Calculated properties

At the r2SCAN+rVV10//rev-vdW-DF2 level, the surface reaction of adsorbed Si2H6 with adsorbed Br, giving adsorbed SiH3SiH2 and HBr, on the mixed Sc/Si-terminated (010) face of ScSi with axes ordered c < a < b (remark: the same calculation in rev-vdW-DF2 missed its lab check; no saddle, and the path may rise further) shows an energy of the proposed path's top above the separately adsorbed reactants of 3.25 eV.